DFT results

compound, symmetry, method, result, experimental value
schafarzikite-type NiSb₂O₄, -, r2SCAN+U, density 5.75 g/cm³; energy above competing phases -28 meV/atom, -
monoclinic plumbic oxide, P2₁/c, r2SCAN, density 9.58 g/cm³; energy above competing phases -41 meV/atom; cohesive energy 3.79 eV/atom; states at Fermi level 0.02 per eV per atom, "PbO2 (P42/mnm): cohesive energy 3.34 eV per atom (heats of formation); PbO2 (plattnerite, P42/mnm): density 9.63 g/cm³ (calculated from X-ray cell)"
triclinic titanium diphosphate, P-1, r2SCAN+rVV10, density 2.89 g/cm³; energy above competing phases 6 meV/atom; cohesive energy 5.90 eV/atom, "TiP2O7 (cubic, Pa-3): density 3.106 g/cm³ (x-ray data)"
monoclinic ordered BaZr₀.₅Ti₀.₅S₃, Pc, r2SCAN+rVV10, density 4.28 g/cm³; energy above competing phases 24 meV/atom; cohesive energy 5.41 eV/atom, -
Cu3Ge, P63/mmc, r2SCAN, density 8.24 g/cm³; energy above competing phases 92 meV/atom; cohesive energy 3.80 eV/atom; states at Fermi level 0.27 per eV per atom, -
orthorhombic Bi₂SiO₄, Ccce, r2SCAN+rVV10, density 7.67 g/cm³; energy above competing phases 206 meV/atom; cohesive energy 4.85 eV/atom, -
orthorhombic Sn₂Ga₂Zr₄Cs, Cmmm, r2SCAN, density 6.33 g/cm³; cohesive energy 4.49 eV/atom; states at Fermi level 0.582 per eV per atom, -
monoclinic Fe₆O₇, C2, r2SCAN+U+rVV10, density 5.29 g/cm³, -
PbInTe2, R-3m, r2SCAN+rVV10, density 7.56 g/cm³; energy above competing phases 58 meV/atom; cohesive energy 3.10 eV/atom; states at Fermi level 0.43 per eV per atom, -
orthorhombic Au₂Cu₆Pt₄Y, Immm, r2SCAN, density 14.27 g/cm³; energy above competing phases 48 meV/atom; cohesive energy 4.73 eV/atom; states at Fermi level 0.36 per eV per atom, -
Zr4MoC2N2, I4/mmm, r2SCAN, density 7.16 g/cm³; cohesive energy 7.15 eV/atom; states at Fermi level 0.172 per eV per atom, -
6H-carborundum, -, r2SCAN, density 3.22 g/cm³; energy above competing phases -54 meV/atom; cohesive energy 6.44 eV/atom, "density 3.21 g/cm³ (6H), cohesive energy 6.34 eV per atom (6H)"
scandium orthoaluminate perovskite, Pnma, r2SCAN, density 4.30 g/cm³; energy above competing phases 14 meV/atom; cohesive energy 6.79 eV/atom, density 4.28 g/cm³ (perovskite)
RbK2SnBS5, Cm, r2SCAN+rVV10, density 2.61 g/cm³; energy above competing phases 47 meV/atom; cohesive energy 3.81 eV/atom, -
monoclinic Al₁₁Zn₃CuMo₅, C2, r2SCAN, density 5.92 g/cm³; cohesive energy 4.12 eV/atom; states at Fermi level 0.049 per eV per atom, -
cubic SnCd₃₀Se₂₄S₈, P-43m, r2SCAN+rVV10, density 5.36 g/cm³; energy above competing phases 39 meV/atom; cohesive energy 2.80 eV/atom, -
hexagonal PtLaAs, P6₃/mmc, r2SCAN, density 10.04 g/cm³; energy above competing phases -62 meV/atom; cohesive energy 5.63 eV/atom; states at Fermi level 0.21 per eV per atom, -
tetragonal Sn₂MnO₆, P4₂/mnm, r2SCAN+U, density 6.43 g/cm³; energy above competing phases 40 meV/atom, -
orthorhombic LiNaTe, Pnma, r2SCAN+rVV10, density 3.62 g/cm³; energy above competing phases -25 meV/atom; cohesive energy 2.92 eV/atom, -
tetragonal Mn₄SiSb₂, I4/mcm, r2SCAN, density 6.63 g/cm³; energy above competing phases 105 meV/atom; cohesive energy 3.42 eV/atom; states at Fermi level 0.49 per eV per atom, -
AgF3, C2/c, r2SCAN, density 4.82 g/cm³; energy above competing phases 6 meV/atom; cohesive energy 2.53 eV/atom, -
Cs6K6Ge8Ta6Si4O45, P3, r2SCAN, density 4.90 g/cm³; energy above competing phases 49 meV/atom; cohesive energy 5.59 eV/atom, -
KScO2, I-42d, r2SCAN, density 2.72 g/cm³; cohesive energy 5.56 eV/atom, "KScO2 (α-NaFeO2 type, R-3m): density 3.46 g/cm³ (powder)"
cubic GdLiK₂H₆, Fm-3m, r2SCAN, density 2.60 g/cm³; energy above competing phases 161 meV/atom; cohesive energy 2.45 eV/atom, -
trigonal vanadium hemicarbide, P-3m1, PBEsol, density 5.96 g/cm³; energy above competing phases 18 meV/atom; states at Fermi level 0.43 per eV per atom, "density 5.75 g/cm³ (Mo2C type, x-ray)"
trigonal Nb₃Sc₆C₈, P-31m, PBEsol, density 5.03 g/cm³; states at Fermi level 0.35 per eV per atom, -
rhombohedral HfNTe, R-3m, r2SCAN, density 8.47 g/cm³; energy above competing phases 36 meV/atom; cohesive energy 5.81 eV/atom; states at Fermi level 0.38 per eV per atom, -
trigonal Al₃Cu₂, P-3m1, r2SCAN, density 4.75 g/cm³; energy above competing phases 29 meV/atom; cohesive energy 3.91 eV/atom; states at Fermi level 0.19 per eV per atom, -
(COS)(CO2)7, P21, r2SCAN+rVV10, density 1.74 g/cm³; energy above competing phases 26 meV/atom; cohesive energy 5.75 eV/atom, -
orthorhombic Au₂CuTi₃, Pmma, r2SCAN, density 10.39 g/cm³; energy above competing phases 32 meV/atom; cohesive energy 4.48 eV/atom; states at Fermi level 0.81 per eV per atom, -
trigonal ThMnGeO₆, P312, r2SCAN, density 7.09 g/cm³; cohesive energy 6.02 eV/atom, -
tetragonal Sn₂Hf₈Sc₂N₉, P4/mmm, r2SCAN, density 10.66 g/cm³; cohesive energy 6.81 eV/atom; states at Fermi level 0.283 per eV per atom, -